Calculated properties

At the rev-vdW-DF2 on r²SCAN+rVV10 geometries level, one Xe atom in densified amorphous SiO2 (at one cell's bottleneck, in a ring of 8 Si and 8 O atoms, centred 1.69 Å from the nearest atom of the undisturbed glass, closest contact Xe to O 2.70 Å) (remark: not checked against measurements; the glass is a bond-switching model) shows an overall permeation barrier along the optimal minimum-energy path (MEP) through the glass, referenced to the isolated gas species of 4.19 eV and an E$_{TS}$ − E$_{min}$ for diffusion (TS: highest point of the easiest path through the glass, min: lowest-energy site) of 3.78 eV.
According to rev-vdW-DF2 on r²SCAN+rVV10 geometries, one N2 molecule in amorphous-phase Ta$_{2}$O$_{5}$ (at the bottleneck of one simulation cell, within a ring of 5 Ta and 5 O, centered 1.58 Å from the nearest atom of the unperturbed glass, shortest contact N···O 2.21 Å) (remark: not checked against measurements; a learned potential made the glass; bonds of the glass change) has an overall permeation barrier along the optimal minimum-energy path (MEP) through the glass, referenced to the isolated gas species of 3.89 eV and an E$_{TS}$ − E$_{min}$ for diffusion (TS: highest point of the easiest path through the glass, min: lowest-energy site) of 3.05 eV.
According to PBE0-D3(BJ) on r²SCAN+rVV10 geometries, one H2O molecule in BPSG (Si$_{28}$B$_{6}$P$_{4}$O$_{75}$ model, Si:B:P = 14:3:2) (remark: not checked against measurements; the glass is a bond-switching model; in some cells a lower path may be missing) has a median of E$_{TS}$ − E$_{gas}$ for permeation over 5 cells (TS: highest point of the easiest path through the glass, gas: free-gas reference state) of 0.13 eV and an energy barrier for diffusion along the easiest path through the glass (highest point minus lowest-energy site, median of 5 supercells) of 0.92 eV.
At the rev-vdW-DF2 on r²SCAN+rVV10 geometries level, one CO molecule in hydrogenated a-Si containing 10 atomic percent hydrogen (represented by H$_{12}$Si$_{108}$) (at the bottleneck of a single glass model, 11-ring of Si atoms, centered 1.27 Å from the nearest atom of the undeformed glass, closest gas–glass pair C–H at 2.22 Å) (remark: not checked against measurements; a learned potential made the glass; for the intact gas, which may also react with the glass; the gas is partly an ion, which semilocal DFT favours) shows an overall permeation barrier along the optimal minimum-energy path (MEP) through the glass, referenced to the isolated gas species of 2.06 eV and an E$_{TS}$ − E$_{min}$ for diffusion (TS: highest point of the easiest path through the glass, min: lowest-energy site) of 1.92 eV.
At the PBE0-D3(BJ) on r²SCAN+rVV10 geometries level, one Xe atom in silicon oxycarbide (amorphous, 9 at% C, 0 at% H, model formula Si$_{42}$C$_{10}$O$_{64}$) (remark: not checked against measurements; the glass is a bond-switching model; in some cells the top is approximate, as no saddle converged) shows a median of E$_{TS}$ − E$_{gas}$ for permeation over 5 cells (TS: highest point of the easiest path through the glass, gas: free-gas reference state) of 1.89 eV and an energy barrier for diffusion along the easiest path through the glass (highest point minus lowest-energy site, median of 5 supercells) of 2.36 eV.
At the r²SCAN on r²SCAN+rVV10 geometries level, one He atom in amorphous-phase GeS$_{2}$ (at the bottleneck of one simulation cell, within a ring of 9 Ge and 9 S, centered 2.38 Å from the nearest atom of the unperturbed glass, shortest contact He···S 2.76 Å) (remark: not checked against measurements; a learned potential made the glass) shows an overall permeation barrier along the optimal minimum-energy path (MEP) through the glass, referenced to the isolated gas species of 0.29 eV and an E$_{TS}$ − E$_{min}$ for diffusion (TS: highest point of the easiest path through the glass, min: lowest-energy site) of 0.28 eV.
At the rev-vdW-DF2 on r²SCAN+rVV10 geometries level, one Kr atom in organosilicate glass (SiCOH) with CH3/Si = 1/3 (Si$_{30}$C$_{10}$O$_{55}$H$_{30}$ model) (remark: not checked against measurements; the glass is a bond-switching model) shows a median of E$_{TS}$ − E$_{gas}$ for permeation over 5 cells (TS: highest point of the easiest path through the glass, gas: free-gas reference state) of 0.72 eV and an energy barrier for diffusion along the easiest path through the glass (highest point minus lowest-energy site, median of 5 supercells) of 1.01 eV.
At the r²SCAN+rVV10 level, one Kr atom in hydrogenated amorphous carbon with 36 atomic percent hydrogen (simulated as C$_{96}$H$_{54}$) (at the bottleneck of one simulation cell, centered 1.49 Å from the nearest atom of the unperturbed glass, shortest guest–host contact Kr···H 1.94 Å) (remark: not checked against measurements; the glass is a bond-switching model) shows an overall permeation barrier along the optimal minimum-energy path (MEP) through the glass, referenced to the isolated gas species of 4.25 eV, an E$_{TS}$ − E$_{min}$ for diffusion (TS: highest point of the easiest path through the glass, min: lowest-energy site) of 4.59 eV and a zero-point contribution to the permeation barrier of 0.03 eV.
According to PBE0-D3(BJ) on r²SCAN+rVV10 geometries, one NH3 molecule in amorphous SiN:H network in which H makes up 20% of the atoms (Si$_{44}$N$_{62}$H$_{26}$ cell) (at the bottleneck of one simulation cell, within a ring of 6 Si and 6 N, centered 2.03 Å from the nearest atom of the unperturbed glass, shortest contact H···N 1.49 Å) (remark: not checked against measurements; the glass is a bond-switching model; for the intact gas, which may also react with the glass; a lower path may be missing) has an overall permeation barrier along the optimal minimum-energy path (MEP) through the glass, referenced to the isolated gas species of 1.58 eV and an E$_{TS}$ − E$_{min}$ for diffusion (TS: highest point of the easiest path through the glass, min: lowest-energy site) of 2.58 eV.
At the r²SCAN on r²SCAN+rVV10 geometries level, one N2 molecule in OSG (SiCOH) with two methyl groups per three Si atoms (modeled as Si$_{27}$C$_{18}$O$_{45}$H$_{54}$) (at the bottleneck of one simulation cell, centered 1.8 Å from the nearest atom of the unperturbed glass, shortest guest–host contact N···H 2.45 Å) (remark: not checked against measurements; the glass is a bond-switching model; the gas only turns or shifts at the saddle; the top is approximate, as no saddle converged) shows an overall permeation barrier along the optimal minimum-energy path (MEP) through the glass, referenced to the isolated gas species of 0.36 eV and an E$_{TS}$ − E$_{min}$ for diffusion (TS: highest point of the easiest path through the glass, min: lowest-energy site) of 0.38 eV.
At the r²SCAN+rVV10 level, one triplet O2 molecule in amorphous-phase HfSiO$_{4}$ (bottleneck of one supercell, Hf1Si5O6 ring, centered 1.89 Å from the nearest atom of the pristine host, shortest guest–host distance 2.37 Å for O···O) (remark: not checked against measurements; a learned potential made the glass; the search can miss sites where the gas takes an electron or reacts) shows an overall permeation barrier along the optimal minimum-energy path (MEP) through the glass, referenced to the isolated gas species of 1.29 eV, an E$_{TS}$ − E$_{min}$ for diffusion (TS: highest point of the easiest path through the glass, min: lowest-energy site) of 1.49 eV and a zero-point contribution to the permeation barrier of 0.06 eV.
At the r²SCAN+rVV10 level, one HF molecule in amorphous organosilicate dielectric (SiCOH) containing one -CH3 group per silicon atom (simulated as Si$_{22}$C$_{22}$O$_{33}$H$_{66}$) (remark: not checked against measurements; the glass is a bond-switching model; in some cells a lower path may be missing, or one of the path's saddles is unconfirmed, so the barrier may be too low, or the top is approximate, as no saddle converged) shows a median of E$_{TS}$ − E$_{gas}$ for permeation over 5 cells (TS: highest point of the easiest path through the glass, gas: free-gas reference state) of -0.18 eV, an E$_{top}$ − E$_{gas}$ for permeation, ZPE included (highest point of the easiest path through the glass above the free-gas level, 5-cell median) of -0.11 eV, an energy barrier for diffusion along the easiest path through the glass (highest point minus lowest-energy site, median of 5 supercells) of 0.39 eV and a diffusion barrier height ΔE‡ + ΔZPE (highest point of the easiest path through the glass minus the lowest site, median of 5 cells) of 0.39 eV.